Computed values

A substitutional carbon impurity at the silicon site paired with a substitutional magnesium impurity at the silicon site in α-quartz silica (charge -2, C1 symmetry, local vibrational mode: the 2nd highest of 4, mostly of atoms other than the defect's C, in a phonon gap) was studied in PBEsol at r2SCAN's lattice (remark: its lab check passed, but had no case like this), where its harmonic vibrational frequency equals 956 cm^-1.

Within DFT (r2SCAN), an indium substitutional paired with carbon at an interstitial site in silicon (Si) (charge -1, Cs symmetry, local vibrational mode: the 3rd highest of 3, mostly of atoms other than the defect's C) is found to have a harmonic vibrational frequency of 545 cm^-1 and a harmonic vibrational frequency (64-site supercell, single k-point) of 551 cm^-1.

Within r2SCAN+rVV10, a gain peak (mostly the symmetric C-H stretch of CH3 bonded to Si) in the infrared difference spectrum (after less before, reacting groups only, field normal to the surface, 20 cm-1 line width) of the step O-H* + SiMe3(NMe2) → O-SiMe3* + HNMe2 on OH-terminated 4H-SiC(0001) (one OH per surface Si atom) (1.0 nm² cell) (remark: an idealized termination; the product may have lower forms) is found to have a harmonic frequency of 3020 cm^-1.

Within r2SCAN+rVV10, the band of the N-H stretch of weakly hydrogen-bonded NH bonded to Hf and Si (one mode per cell) at the reacting site after the step N-H* + Hf(NEtMe)4 → N-Hf(NEtMe)3* + HNEtMe on β-Si3N4(0001) with 6.0 NH2 and 6.0 NH per nm² (1.5 nm² cell) (remark: such values missed their lab check in r2SCAN+rVV10; the product may have lower forms) is found to have a harmonic frequency of 3514 cm^-1 and a harmonic frequency with H replaced by D of 2567 cm^-1.